Computed values

## TlInCl₆ (C2), -3.6% biaxial strain in the (001) plane, other dimensions held
mBEEF results
remark: doubtful
hole mass (harmonic mean over directions): 2.437 m_e

## Sc3AlN4 (P21/m)
DFT (r2SCAN) results
formation energy: -1.96 eV/atom